Computed values

Ag2HgGeTe2S2 (space group C2) by G0W0@r2SCAN, with spin-orbit coupling where it matters, averaged at 300 K, over all directions → G₀W₀ mean hole effective mass mh* 0.53 m_0
KLi3Lu4Si4O16 (space group P1) by r2SCANh → total magnetic moment per atom 0.00 μ_B/atom
Zn2PI (space group Pna21), temperature: 300 by HSE06 → lattice thermal conductivity along the most conductive direction at room temperature from the Boltzmann transport equation with HSE06 0.69 W/m-K, average isotopically pure lattice thermal conductivity at room temperature (BTE, HSE06) 0.64 W/m-K, fraction of the scattering of heat-carrying phonons arising from four-phonon (4ph) processes in an HSE06 Boltzmann transport calculation at room temperature 27.4 %, Λ50 at room temperature (phonon BTE, HSE06) 3.1 nm, lattice thermal conductivity κa at room temperature (Boltzmann transport, HSE06 hybrid functional) 0.64 W/m-K, κL along b at room temperature (BTE, HSE06) 0.58 W/m-K
TlPb2InSe4 (space group Cmmm) by r2SCAN → mass density 7.65 g cm⁻³, decomposition energy (negative if stable) 31 meV/atom, atomisation energy per atom 3.17 eV atom⁻¹
NbB4 (space group P63/mmc) by PBEsol → G-modulus 150 GPa, elastic modulus 377 GPa
AgPb2Zn2GaW2O12 (space group I41/acd) by r2SCAN+U → mass density 8.11 g cm⁻³, decomposition energy (negative if stable) 67 meV/atom
Mg2HgZnSb4 (space group Pc) by r2SCAN → B0 45 GPa
Ni11O12 (space group P3112) by r2SCAN+U → volume per atom 9.3 Å3/atom
ScHfB4 (space group Pmma), (110) slab by r2SCAN → work function 3.75 eV
MnFeSi2 (space group Fm-3m) by r2SCAN → G-modulus 135 GPa, elastic modulus 345 GPa
Tl2Ti2O7 (space group P21/m) by r2SCAN → computed band gap Eg 0.69 eV
FeAlTiO5 (space group Cmc21) by r2SCAN+U → E_f -2.79 eV atom⁻¹
CsIn2Sb2 (space group P-3m1), (11-22) surface by r2SCAN+rVV10 → surface energy σ 0.36 J m⁻²
thallium antimonide (space group Pm-3m) by r2SCAN+rVV10 → mass density 9.57 g cm⁻³, decomposition energy (negative if stable) 215 meV/atom, atomisation energy per atom 2.38 eV atom⁻¹, N(EF) 0.54 per eV per atom
LiNiPdSb (space group P4/nmm) by r2SCAN, from the Fermi surface → mean intraband plasma frequency 5.83 eV
GaSbHBr (space group P3m1) by r2SCAN+rVV10 → E_f -0.27 eV atom⁻¹